Computed values

Compound	Symmetry	System	Functional	Result
Ag	Fm-3m	Li on Ag's site at the coherent twin boundary on (111)	r2SCAN	Bader charge of Li (on the site nearest the fault plane) 0.87 e; distance from Li to its nearest atom (on the site nearest the fault plane) 2.885 Å; Bader charge of Li (far from the fault) 0.87 e; distance from Li to its nearest atom (far from the fault) 2.883 Å; relaxation volume (far from the fault) -2.4 Å³
initially bare TiN(100), after adsorbing 5.6 F per nm²	-	0.71 nm² cell	r2SCAN+rVV10	work function 5.77 eV; change in work function from the unmodified surface 2.97 eV